- α-Al2O3 (R-3c), Ta on Al's site, net spin 1 μB at charge -3 and 0 μB at charge -4, in a metastable form at charge -4: r²SCAN (remark: one charge is never the lowest (negative U); one charge would lose its carrier to a band) total mass-weighted distortion ΔQ (-3/-4) 2.20 amu^½ Å, max. atomic displacement, -3/-4 0.26 Å